* α-cristobalite SiO2(101) surface with 4.9 single silanols/nm², etch step (*O)3SiBr + HCl(g) → (*O)2SiBrCl + *OH (HCl breaking the Si-O back bond), simulation cell of 1.63 nm²: r²SCAN+rVV10 (remark: so low a frequency is only rough) lower bound on the magnitude of the TS imaginary frequency 32 cm⁻¹